Relaxed structures from a DFT study of these cases:
- a Si dangling bond (backed by three O) with added SH near the interface of SiO2 on Si0.75Ge0.25(001) strained to Si
- a Si dangling bond (backed by three O) near the interface of SiO2 on Si0.75Ge0.25(001) strained to Si

They can include metastable forms and reference structures, such as a clean host or a free molecule. Learned potentials proposed many of the starting structures, and made any amorphous part.

A periodic cell (Ge20H6O69SSi113), relaxed in r2SCAN:
209
Lattice="10.8886 0 0 0 10.8886 0 0.5327 0.1803 30.2467" pbc="T T T"
O 2.824 8.219 0.138
O 8.333 2.734 0.245
Si 4.423 4.138 0.631
Si 1.665 7.126 0.588
Si 3.95 9.338 0.613
Si 1.311 1.318 0.712
Si 7.479 7.403 0.743
Si 9.182 9.129 0.722
Si 7.258 1.586 0.756
Si 9.444 3.802 0.844
Si 2.82 5.43 1.833
Si 5.598 8.22 1.925
Si 2.846 0.061 1.964
Si 8.33 5.549 1.97
Si 0.114 8.225 1.969
Si 5.699 2.795 2.054
Si 8.309 10.866 2.076
Si 0.049 2.62 2.178
Si 4.217 6.791 3.244
Si 4.232 1.423 3.321
Si 1.511 4.085 3.31
Si 1.488 9.576 3.341
Si 7.013 4.172 3.401
Si 9.715 6.826 3.375
Si 6.87 9.565 3.393
Si 9.619 1.289 3.517
Si 2.885 8.186 4.645
Si 2.886 2.775 4.705
Ge 5.539 5.463 4.74
Si 8.308 8.203 4.706
Ge 5.526 0.036 4.779
Si 8.321 2.77 4.779
Ge 0.152 5.424 4.755
Ge 0.135 10.835 4.838
Ge 1.53 1.409 6.147
Ge 1.549 6.848 6.123
Ge 6.954 6.853 6.14
Si 4.169 9.513 6.132
Ge 6.941 1.422 6.174
Si 4.199 4.092 6.153
Si 9.675 4.071 6.177
Si 9.621 9.49 6.188
Si 5.555 2.767 7.547
Si 8.311 5.439 7.517
Si 2.877 5.458 7.538
Si 5.553 8.205 7.525
Si 11.014 8.162 7.527
Si 2.854 10.883 7.525
Si 8.302 10.897 7.544
Si 0.136 2.736 7.556
Si 4.192 1.389 8.869
Si 9.647 1.378 8.916
Si 1.522 4.079 8.893
Si 6.957 4.092 8.898
Si 4.213 6.84 8.908
Si 9.66 6.798 8.879
Si 1.487 9.522 8.884
Si 6.925 9.544 8.893
Si 8.302 8.168 10.218
Si 2.888 2.745 10.27
Si 8.305 2.752 10.292
Ge 5.578 5.445 10.29
Ge 11.008 5.408 10.271
Si 2.856 8.206 10.275
Ge 5.529 10.915 10.268
Ge 11.002 10.864 10.295
Si 9.602 9.476 11.647
Ge 1.538 1.376 11.68
Ge 6.896 1.419 11.703
Si 4.224 4.073 11.695
Si 9.661 4.067 11.706
Ge 1.518 6.795 11.675
Ge 6.983 6.836 11.697
Si 4.171 9.572 11.684
Si 10.938 8.103 13.011
Si 5.561 8.239 12.999
Si 8.226 10.824 12.987
Si 11.041 2.718 13.052
Si 2.913 5.433 13.072
Si 8.338 5.434 13.099
Si 2.861 10.907 13.136
Si 5.54 2.784 13.163
Si 9.607 1.286 14.254
Si 1.421 9.431 14.317
Si 1.556 4.055 14.414
Si 4.271 6.888 14.373
Si 6.884 9.527 14.434
Si 6.981 4.134 14.506
Si 9.648 6.799 14.507
Si 4.186 1.421 14.563
Si 10.895 10.747 15.59
Si 8.377 2.649 15.707
Si 2.808 8.16 15.702
Ge 11.089 5.405 15.826
Ge 5.77 5.736 15.843
Si 8.271 8.215 15.816
Ge 5.584 10.921 15.907
Si 3.023 2.969 15.953
O 1.071 0.891 16.293
Si 10.077 3.609 16.997
Si 4.206 4.601 17.083
Si 1.814 6.576 17.122
Si 3.96 9.618 17.093
Si 9.418 9.754 17.108
Si 7.3 1.164 17.161
Si 0.812 1.992 17.455
O 2.318 2.615 17.455
Ge 6.934 7.169 17.508
O 3.026 5.606 17.651
O 8.37 10.906 17.66
H 3.029 10.541 17.801
O 5.014 3.984 18.354
H 9.632 3.977 18.354
O 1.104 7.22 18.438
O 9.991 8.969 18.436
O 6.802 2.014 18.465
Si 5.327 8.553 18.608
O 0.33 1.166 18.765
Si 6.304 3.405 19.127
O 7.531 4.474 19.195
O 9.591 6.411 19.184
Si 10.631 7.668 19.175
Si 8.01 6.028 19.396
O 5.94 9.819 19.481
O 4.7 7.522 19.731
Si 10.914 1.187 20.348
O 5.798 3.097 20.615
O 9.32 1.098 20.69
O 11.043 8.115 20.674
O 0.642 2.558 20.906
O 7.772 6.358 20.984
Si 5.646 10.352 20.987
O 0.715 10.749 21
O 4.674 0.747 21.068
O 3.222 2.857 21.313
Si 4.521 7.621 21.343
Si 4.715 2.306 21.504
Si 10.957 9.404 21.644
O 7.051 10.803 21.622
O 1.571 4.892 21.667
O 3.003 7.206 21.707
Si 1.749 3.28 21.834
O 4.902 9.143 21.788
Si 8.604 0.21 21.857
O 9.385 9.683 21.932
O 5.493 6.607 22.126
Si 6.998 6.102 22.395
Si 2.328 6.006 22.566
O 7.014 4.537 22.832
O 5.241 2.51 23.024
O 0.837 9.113 23.032
O 8.764 0.994 23.254
O 3.504 5.217 23.336
O 1.493 2.918 23.386
O 7.595 6.971 23.628
O 1.342 6.628 23.677
H 1.663 2.047 23.756
Si 6.236 3.51 23.831
Si 0.632 7.983 24.173
O 9.964 7.686 24.345
H 3.464 10.255 24.536
Si 8.137 1.236 24.718
O 7.253 2.588 24.682
O 5.391 4.395 24.886
Si 3.959 5.139 24.874
Si 8.548 7.217 24.913
O 7.242 10.826 25.138
S 2.905 0.169 25.46
O 4.108 6.638 25.467
O 2.832 4.298 25.64
O 1.228 8.477 25.58
O 9.38 1.469 25.724
O 8.713 5.826 25.738
O 8.012 8.397 25.899
O 5.497 8.855 25.921
Si 6.933 9.587 26.145
O 0.774 2.753 26.389
Si 4.569 7.7 26.594
Si 2.091 9.423 26.563
Si 10.18 2.282 26.864
Si 2.054 3.625 26.86
O 9.347 3.635 27.216
Si 8.957 5.214 27.219
O 3.263 8.47 27.183
O 3.095 2.652 27.629
O 5.276 4.183 27.648
O 6.954 10.218 27.643
O 5.375 6.866 27.738
O 1.15 10.058 27.711
O 1.618 4.827 27.842
O 10.163 6.062 27.924
O 5.382 1.48 27.957
O 7.585 5.397 28.046
O 10.364 1.233 28.095
Si 4.569 2.845 28.252
Si 6.002 5.482 28.316
Si 6.164 0.267 28.705
Si 0.564 5.58 28.791
Si 11.072 10.821 28.77
O 9.992 9.774 29.39
O 1.359 6.797 29.506
O 5.115 10.222 29.518
H 7.731 7.333 29.558
O 7.227 0.967 29.696
O 4.465 3.128 29.847
O 10.91 4.512 29.866
O 5.752 5.411 29.924
H 2.377 2.491 30.026
O 1.034 0.394 30.057

A periodic cell (Ge20H6O69SSi113), relaxed in r2SCAN:
209
Lattice="10.8886 0 0 0 10.8886 0 0.5327 0.1803 30.2467" pbc="T T T"
O 2.817 8.214 0.14
O 8.33 2.733 0.237
Si 4.413 4.138 0.646
Si 1.657 7.123 0.589
Si 3.94 9.336 0.617
Si 1.3 1.306 0.71
Si 7.469 7.402 0.747
Si 9.166 9.128 0.73
Si 7.252 1.589 0.751
Si 9.451 3.797 0.825
Si 2.811 5.432 1.841
Si 5.589 8.22 1.928
Si 2.837 0.056 1.968
Si 8.333 5.545 1.958
Si 0.106 8.226 1.968
Si 5.696 2.793 2.057
Si 8.297 10.869 2.078
Si 0.046 2.62 2.172
Si 4.21 6.793 3.25
Si 4.225 1.422 3.322
Si 1.503 4.084 3.313
Si 1.481 9.574 3.343
Si 7.014 4.173 3.397
Si 9.709 6.825 3.372
Si 6.86 9.567 3.395
Si 9.613 1.292 3.514
Si 2.881 2.776 4.706
Ge 5.539 5.464 4.738
Si 2.879 8.188 4.65
Si 8.302 8.204 4.704
Ge 5.518 0.037 4.782
Si 8.318 2.772 4.78
Ge 0.145 5.426 4.757
Ge 0.128 10.838 4.837
Ge 1.525 1.411 6.148
Ge 1.543 6.848 6.126
Ge 6.95 6.856 6.141
Si 4.163 9.516 6.136
Ge 6.937 1.425 6.174
Si 4.197 4.094 6.152
Si 9.669 4.074 6.179
Si 9.615 9.492 6.187
Si 5.552 2.771 7.548
Si 8.307 5.444 7.519
Si 2.875 5.46 7.539
Si 5.549 8.209 7.526
Si 11.009 8.166 7.528
Si 2.85 10.887 7.528
Si 8.298 10.9 7.545
Si 0.133 2.74 7.558
Si 4.189 1.393 8.871
Si 9.643 1.382 8.917
Si 1.52 4.083 8.895
Si 6.953 4.096 8.9
Si 4.21 6.844 8.909
Si 9.656 6.803 8.881
Si 1.483 9.526 8.886
Si 6.921 9.548 8.895
Si 8.299 8.173 10.22
Si 2.886 2.75 10.272
Si 8.303 2.757 10.294
Ge 11.007 5.414 10.273
Ge 5.576 5.45 10.292
Si 2.853 8.211 10.277
Ge 5.527 10.921 10.271
Ge 10.999 10.87 10.297
Si 9.599 9.482 11.648
Ge 1.537 1.382 11.682
Ge 6.894 1.425 11.706
Si 4.221 4.08 11.697
Si 9.659 4.073 11.708
Ge 1.515 6.803 11.678
Ge 6.98 6.842 11.7
Si 4.168 9.577 11.686
Si 10.936 8.112 13.014
Si 5.558 8.244 13.003
Si 8.227 10.831 12.99
Si 11.042 2.726 13.053
Si 2.912 5.44 13.074
Si 8.336 5.44 13.101
Si 2.86 10.914 13.139
Si 5.538 2.793 13.165
Si 9.61 1.294 14.256
Si 1.419 9.44 14.321
Si 1.556 4.064 14.417
Si 4.269 6.894 14.379
Si 6.884 9.534 14.435
Si 6.979 4.142 14.509
Si 9.647 6.806 14.509
Si 4.185 1.43 14.564
Si 10.895 10.755 15.597
Si 8.378 2.657 15.705
Si 2.804 8.167 15.707
Ge 11.09 5.415 15.829
Si 8.269 8.222 15.819
Ge 5.768 5.744 15.851
Ge 5.584 10.93 15.905
Si 3.024 2.979 15.955
O 1.067 0.895 16.313
Si 10.075 3.62 16.997
Si 4.205 4.609 17.094
Si 1.812 6.584 17.132
Si 3.957 9.63 17.089
Si 9.417 9.759 17.11
Si 7.302 1.171 17.156
Si 0.81 2.007 17.464
O 2.317 2.628 17.457
Ge 6.931 7.183 17.514
O 3.024 5.613 17.658
O 8.369 10.913 17.66
H 3.028 10.556 17.797
O 5.014 3.992 18.366
H 9.629 3.992 18.352
O 1.1 7.224 18.45
O 9.991 8.977 18.438
O 6.805 2.025 18.455
Si 5.324 8.573 18.609
O 0.331 1.204 18.787
Si 6.312 3.413 19.126
O 7.535 4.486 19.188
O 9.585 6.425 19.201
Si 10.629 7.679 19.186
Si 8.004 6.04 19.403
O 5.932 9.847 19.473
O 4.694 7.545 19.733
Si 10.913 1.217 20.37
O 5.829 3.094 20.618
O 9.317 1.145 20.707
O 11.037 8.132 20.684
O 0.642 2.584 20.938
O 4.641 0.772 21.043
O 7.753 6.358 20.993
Si 5.63 10.389 20.977
O 0.698 10.766 21.004
O 3.24 2.948 21.24
Si 4.52 7.654 21.345
Si 4.701 2.331 21.479
O 1.57 4.942 21.646
Si 10.931 9.427 21.648
O 7.03 10.868 21.604
O 2.997 7.257 21.715
Si 1.771 3.326 21.812
O 4.921 9.167 21.783
Si 8.587 0.242 21.852
O 9.351 9.704 21.901
O 5.468 6.614 22.126
Si 6.971 6.106 22.399
Si 2.312 6.057 22.555
O 6.983 4.542 22.843
O 5.191 2.533 23.012
O 0.782 9.145 23.052
O 8.748 0.99 23.269
O 1.545 2.801 23.325
O 3.465 5.238 23.344
O 7.554 6.97 23.64
O 1.327 6.66 23.676
Si 6.2 3.508 23.828
H 1.994 3.242 24.055
Si 0.593 8.003 24.181
O 9.928 7.671 24.327
Si 8.099 1.229 24.722
O 7.208 2.577 24.677
H 1.879 0.508 24.905
O 5.353 4.391 24.89
Si 3.923 5.131 24.88
Si 8.519 7.214 24.916
O 7.205 10.816 25.136
S 3.029 10.899 25.398
O 4.035 6.597 25.538
O 2.766 4.208 25.552
O 1.144 8.483 25.61
O 9.33 1.467 25.745
O 8.691 5.825 25.745
O 7.985 8.394 25.903
O 5.465 8.835 25.937
Si 6.9 9.578 26.146
O 0.738 2.745 26.395
Si 4.529 7.696 26.622
Si 2.061 9.418 26.563
Si 10.14 2.278 26.879
Si 2.021 3.613 26.858
O 9.322 3.64 27.227
Si 8.934 5.22 27.228
O 3.228 8.475 27.206
O 3.074 2.68 27.643
O 6.923 10.221 27.64
O 5.251 4.195 27.656
O 1.102 10.044 27.708
O 1.603 4.865 27.78
O 5.347 6.875 27.766
O 10.139 6.066 27.937
O 5.355 1.485 27.961
O 10.337 1.235 28.11
O 7.563 5.405 28.053
Si 4.551 2.854 28.264
Si 5.981 5.489 28.331
Si 6.144 0.272 28.707
Si 0.557 5.582 28.777
Si 11.046 10.815 28.773
O 9.961 9.776 29.399
O 1.356 6.785 29.506
O 5.101 10.226 29.524
H 7.717 7.344 29.56
O 7.213 0.976 29.689
O 10.925 4.485 29.838
O 4.452 3.131 29.858
O 5.742 5.411 29.939
H 2.368 2.47 30.016
O 1.013 0.383 30.06

A periodic cell (Ge20H6O69SSi113), relaxed in r2SCAN:
209
Lattice="10.8886 0 0 0 10.8886 0 0.5327 0.1803 30.2467" pbc="T T T"
O 2.814 8.217 0.148
O 8.328 2.736 0.242
Si 4.404 4.138 0.643
Si 1.651 7.128 0.595
Si 3.937 9.336 0.628
Si 1.29 1.305 0.711
Si 9.155 9.128 0.735
Si 7.245 1.596 0.753
Si 9.447 3.802 0.831
Si 7.46 7.403 0.753
Si 2.805 5.435 1.843
Si 5.583 8.221 1.939
Si 2.832 0.061 1.97
Si 8.327 5.548 1.963
Si 0.098 8.23 1.972
Si 5.688 2.797 2.058
Si 8.288 10.872 2.079
Si 0.043 2.625 2.176
Si 4.219 1.426 3.325
Si 1.498 4.089 3.317
Si 4.202 6.794 3.255
Si 1.474 9.579 3.346
Si 7.006 4.176 3.399
Si 9.702 6.829 3.376
Si 6.854 9.572 3.401
Si 9.606 1.296 3.514
Si 2.875 2.78 4.71
Ge 5.532 5.467 4.743
Si 2.871 8.192 4.653
Si 8.296 8.208 4.709
Ge 5.511 0.042 4.787
Si 8.311 2.776 4.781
Ge 0.139 5.43 4.76
Ge 0.121 10.843 4.839
Ge 1.536 6.853 6.13
Ge 6.943 6.861 6.145
Si 4.155 9.52 6.139
Ge 1.517 1.415 6.15
Ge 6.93 1.429 6.177
Si 4.19 4.097 6.157
Si 9.662 4.078 6.181
Si 9.609 9.496 6.191
Si 8.3 5.448 7.522
Si 2.868 5.465 7.542
Si 5.542 8.213 7.53
Si 11.003 8.171 7.533
Si 2.842 10.891 7.531
Si 8.291 10.904 7.548
Si 11.014 2.744 7.561
Si 5.546 2.775 7.552
Si 4.182 1.397 8.874
Si 9.637 1.387 8.921
Si 1.512 4.087 8.898
Si 6.947 4.101 8.903
Si 4.203 6.848 8.913
Si 9.649 6.808 8.884
Si 1.476 9.531 8.89
Si 6.914 9.553 8.898
Si 8.292 8.178 10.223
Si 2.879 2.755 10.275
Si 8.296 2.762 10.297
Ge 11 5.419 10.276
Ge 5.569 5.455 10.296
Si 2.847 8.216 10.28
Ge 5.52 10.925 10.274
Ge 10.992 10.875 10.301
Ge 1.53 1.387 11.686
Ge 6.886 1.431 11.708
Si 4.214 4.084 11.7
Si 9.652 4.079 11.712
Ge 1.509 6.807 11.681
Ge 6.973 6.847 11.703
Si 9.592 9.487 11.651
Si 4.162 9.582 11.69
Si 10.93 8.116 13.016
Si 5.552 8.25 13.007
Si 8.218 10.836 12.992
Si 11.035 2.732 13.058
Si 2.905 5.445 13.078
Si 8.33 5.446 13.105
Si 2.853 10.919 13.142
Si 5.532 2.798 13.168
Si 9.6 1.299 14.257
Si 1.412 9.444 14.322
Si 1.55 4.07 14.422
Si 4.263 6.899 14.382
Si 6.877 9.54 14.439
Si 6.972 4.148 14.512
Si 9.641 6.812 14.512
Si 4.178 1.436 14.568
Si 10.889 10.762 15.595
Si 8.371 2.663 15.71
Si 2.797 8.172 15.709
Ge 11.083 5.421 15.833
Si 8.266 8.231 15.82
Ge 5.763 5.75 15.854
Ge 5.576 10.935 15.909
Si 3.018 2.984 15.961
O 1.064 0.909 16.296
Si 10.069 3.625 17
Si 4.199 4.616 17.098
Si 1.805 6.591 17.137
Si 3.951 9.633 17.093
Si 9.413 9.77 17.113
Si 7.293 1.178 17.162
Si 0.803 2.008 17.459
O 2.31 2.631 17.461
Ge 6.931 7.189 17.516
O 3.018 5.62 17.662
O 8.362 10.921 17.663
H 3.021 10.557 17.801
O 5.009 4 18.37
H 9.625 3.996 18.356
O 9.985 8.986 18.439
O 6.798 2.032 18.462
O 1.096 7.234 18.453
Si 5.324 8.579 18.609
O 11.206 1.185 18.769
Si 6.306 3.422 19.132
O 7.531 4.493 19.192
O 9.583 6.436 19.21
Si 10.625 7.692 19.191
Si 8.002 6.047 19.408
O 5.928 9.859 19.466
O 4.707 7.551 19.739
Si 10.914 1.232 20.356
O 5.821 3.109 20.625
O 9.322 1.166 20.709
O 11.037 8.155 20.686
O 0.647 2.617 20.874
O 4.641 0.782 21.04
O 7.75 6.361 20.999
Si 5.635 10.402 20.971
O 0.703 10.79 21.006
O 3.234 2.952 21.26
Si 4.53 7.667 21.351
Si 4.697 2.338 21.486
O 1.583 4.973 21.593
O 7.036 10.883 21.59
O 3.004 7.282 21.718
Si 10.938 9.451 21.65
Si 1.754 3.354 21.783
O 4.934 9.18 21.784
Si 8.589 0.263 21.852
O 9.359 9.729 21.911
O 5.471 6.626 22.139
Si 6.973 6.111 22.407
Si 2.311 6.07 22.533
O 6.981 4.547 22.853
O 5.193 2.533 23.018
O 0.791 9.156 23.051
O 8.728 1.015 23.269
O 1.45 2.857 23.285
O 3.454 5.242 23.328
O 7.564 6.974 23.645
O 1.316 6.661 23.652
Si 6.195 3.514 23.835
H 1.94 3.208 24.035
Si 0.598 8.007 24.172
O 9.935 7.681 24.339
Si 8.091 1.237 24.729
O 7.193 2.584 24.698
O 5.337 4.398 24.888
Si 3.909 5.144 24.866
Si 8.527 7.216 24.922
O 7.203 10.819 25.142
S 2.848 10.934 25.344
O 2.753 4.231 25.549
O 4.027 6.611 25.521
O 1.176 8.481 25.593
O 9.323 1.47 25.749
O 8.695 5.823 25.748
O 7.997 8.396 25.911
O 5.477 8.827 25.944
Si 6.905 9.576 26.149
H 3.652 0.522 26.31
O 0.727 2.779 26.404
Si 4.528 7.695 26.619
Si 2.058 9.409 26.579
Si 10.141 2.276 26.878
Si 2.021 3.626 26.854
O 9.308 3.629 27.24
Si 8.94 5.213 27.229
O 3.232 8.468 27.221
O 3.088 2.673 27.607
O 6.926 10.222 27.645
O 5.279 4.176 27.656
O 1.636 4.862 27.813
O 5.342 6.857 27.756
O 1.119 9.999 27.76
O 10.158 6.054 27.924
O 5.325 1.46 27.956
O 10.356 1.221 28.098
O 7.573 5.416 28.061
Si 4.552 2.853 28.262
Si 5.99 5.484 28.329
Si 6.144 0.266 28.712
Si 0.565 5.581 28.783
Si 11.043 10.802 28.783
O 9.941 9.776 29.402
O 1.349 6.793 29.513
O 5.107 10.22 29.534
H 7.704 7.348 29.567
O 7.201 1 29.682
O 10.921 4.49 29.844
O 4.436 3.133 29.852
O 5.739 5.406 29.936
H 2.35 2.455 29.996
O 0.99 0.376 30.083

A periodic cell (Ge20H6O69SSi113), relaxed in r2SCAN:
209
Lattice="10.8886 0 0 0 10.8886 0 0.5327 0.1803 30.2467" pbc="T T T"
O 2.824 8.209 0.146
O 8.339 2.723 0.237
Si 4.416 4.136 0.645
Si 1.664 7.118 0.595
Si 3.945 9.331 0.624
Si 1.304 1.298 0.716
Si 7.259 1.579 0.747
Si 7.474 7.394 0.748
Si 9.172 9.118 0.73
Si 9.459 3.788 0.826
Si 2.819 5.429 1.846
Si 5.596 8.214 1.932
Si 2.842 0.051 1.973
Si 8.34 5.537 1.958
Si 0.111 8.219 1.971
Si 5.701 2.785 2.051
Si 8.305 10.862 2.078
Si 0.054 2.616 2.178
Si 4.233 1.417 3.323
Si 1.511 4.08 3.317
Si 4.218 6.789 3.254
Si 1.486 9.567 3.347
Si 7.019 4.164 3.394
Si 9.714 6.817 3.373
Si 6.868 9.562 3.397
Si 9.62 1.286 3.515
Si 2.889 2.77 4.708
Ge 5.547 5.457 4.739
Si 2.886 8.182 4.654
Si 8.309 8.198 4.706
Ge 5.526 0.032 4.784
Si 8.324 2.766 4.78
Ge 0.152 5.42 4.759
Ge 0.134 10.832 4.84
Ge 1.532 1.405 6.149
Ge 1.55 6.843 6.129
Ge 6.957 6.85 6.143
Si 4.17 9.511 6.138
Ge 6.944 1.419 6.176
Si 4.205 4.088 6.154
Si 9.676 4.068 6.18
Si 9.622 9.486 6.19
Si 5.559 2.765 7.55
Si 8.315 5.438 7.521
Si 2.882 5.454 7.541
Si 5.556 8.202 7.528
Si 11.016 8.161 7.531
Si 2.857 10.881 7.53
Si 8.305 10.894 7.547
Si 0.14 2.733 7.559
Si 4.196 1.388 8.873
Si 9.65 1.376 8.919
Si 1.526 4.077 8.896
Si 6.961 4.091 8.902
Si 4.217 6.838 8.911
Si 9.663 6.797 8.883
Si 1.49 9.521 8.889
Si 6.928 9.542 8.896
Si 8.306 8.168 10.222
Si 2.893 2.745 10.274
Si 8.31 2.751 10.296
Ge 5.583 5.445 10.294
Ge 11.014 5.408 10.275
Si 2.86 8.205 10.279
Ge 5.534 10.915 10.272
Ge 11.006 10.865 10.299
Si 9.606 9.476 11.65
Ge 1.544 1.376 11.684
Ge 6.9 1.42 11.707
Si 4.228 4.073 11.699
Si 9.667 4.068 11.71
Ge 1.523 6.796 11.679
Ge 6.987 6.836 11.702
Si 4.176 9.572 11.688
Si 10.944 8.105 13.015
Si 5.566 8.239 13.005
Si 8.232 10.826 12.991
Si 11.049 2.721 13.056
Si 2.919 5.435 13.076
Si 8.344 5.435 13.103
Si 2.867 10.908 13.141
Si 5.545 2.786 13.167
Si 9.615 1.289 14.256
Si 1.427 9.433 14.321
Si 1.564 4.059 14.42
Si 4.277 6.889 14.381
Si 6.89 9.529 14.437
Si 6.986 4.137 14.511
Si 9.655 6.801 14.511
Si 4.192 1.424 14.568
Si 10.903 10.751 15.593
Si 8.385 2.653 15.708
Si 2.811 8.161 15.708
Ge 11.098 5.41 15.832
Si 8.278 8.22 15.818
Ge 5.776 5.739 15.853
Ge 5.59 10.923 15.91
Si 3.032 2.973 15.96
O 1.079 0.895 16.297
Si 10.084 3.614 16.998
Si 4.214 4.604 17.097
Si 1.82 6.579 17.135
Si 3.963 9.621 17.096
Si 9.427 9.758 17.11
Si 7.308 1.166 17.159
Si 0.817 1.997 17.457
O 2.324 2.619 17.46
Ge 6.942 7.179 17.514
O 3.033 5.609 17.662
O 8.376 10.909 17.661
H 3.034 10.546 17.802
O 5.024 3.989 18.369
H 9.643 3.984 18.355
O 10 8.975 18.436
O 6.812 2.02 18.459
O 1.111 7.222 18.452
Si 5.337 8.567 18.614
O 11.217 1.176 18.767
Si 6.324 3.411 19.127
O 7.55 4.483 19.182
O 9.597 6.425 19.207
Si 10.64 7.681 19.187
Si 8.016 6.037 19.402
O 5.941 9.848 19.472
O 4.726 7.541 19.751
Si 10.93 1.221 20.355
O 5.847 3.101 20.623
O 9.339 1.154 20.713
O 11.05 8.144 20.682
O 0.668 2.604 20.873
O 4.661 0.777 21.047
O 7.758 6.35 20.991
Si 5.652 10.395 20.974
O 0.722 10.778 21.001
O 3.256 2.95 21.246
Si 4.546 7.66 21.361
Si 4.718 2.337 21.482
O 1.6 4.961 21.596
Si 10.957 9.439 21.647
O 7.055 10.866 21.594
O 3.021 7.274 21.731
Si 1.777 3.342 21.779
O 4.937 9.181 21.793
Si 8.608 0.252 21.858
O 9.381 9.719 21.918
O 5.494 6.634 22.16
Si 6.997 6.109 22.409
Si 2.321 6.059 22.54
O 6.997 4.546 22.858
O 5.206 2.533 23.016
O 0.821 9.143 23.042
O 8.743 1.007 23.272
O 1.487 2.834 23.28
O 3.465 5.236 23.338
O 1.313 6.649 23.648
O 7.616 6.974 23.632
Si 6.209 3.511 23.838
H 1.973 3.189 24.031
Si 0.629 8.009 24.178
O 9.966 7.715 24.388
H 3.301 10.307 24.491
Si 8.098 1.227 24.73
O 7.208 2.578 24.695
O 5.352 4.395 24.891
Si 3.919 5.128 24.876
Si 8.549 7.223 24.931
O 7.202 10.81 25.128
S 2.91 0.183 25.526
O 2.766 4.204 25.548
O 4.028 6.593 25.539
O 1.262 8.479 25.575
O 8.714 5.826 25.75
O 9.323 1.455 25.759
O 7.986 8.392 25.913
O 5.469 8.813 25.91
Si 6.893 9.572 26.139
O 0.738 2.752 26.401
Si 4.538 7.685 26.623
Si 2.096 9.427 26.586
Si 10.146 2.268 26.88
Si 2.025 3.611 26.854
O 9.325 3.629 27.232
Si 8.948 5.21 27.23
O 3.249 8.462 27.228
O 3.08 2.668 27.63
O 6.907 10.212 27.633
O 5.257 4.19 27.656
O 1.135 10.032 27.737
O 1.624 4.861 27.789
O 5.367 6.866 27.759
O 10.154 6.055 27.941
O 5.361 1.487 27.973
O 10.355 1.222 28.109
O 7.575 5.396 28.054
Si 4.553 2.853 28.264
Si 5.994 5.481 28.33
Si 6.145 0.266 28.708
Si 0.571 5.572 28.782
Si 11.054 10.805 28.783
O 9.967 9.761 29.396
O 1.363 6.778 29.513
O 5.103 10.226 29.532
H 7.722 7.339 29.561
O 7.225 0.961 29.685
O 10.937 4.474 29.841
O 4.438 3.139 29.856
O 5.751 5.405 29.938
H 2.366 2.452 30.008
O 1.005 0.372 30.081
